Computed values

Cu3Ag3Sn2Sb2 (Pm)
functional: r2SCAN+SOC
remark: doubtful
DOS within ~0.2 eV of E_F: 0.386 states/eV per atom